Simulation summary

AlB₂N₃ in P3m1, trigonal (-1% (112̄0) biaxial strain) was studied in evGW0@r2SCAN, where its calculated lowest direct bandgap equals 6.266 eV.